SbAs5S3Se6 in Cm, No. 8 by r²SCAN+D3(BJ) → average electron effective mass 0.18 m₀
Ba4Pd3 in I-43d, No. 220, Ni-for-Pd substitution, substituted fraction x = 1/12 by r²SCAN+rVV10 → energy of substitution 1.7 eV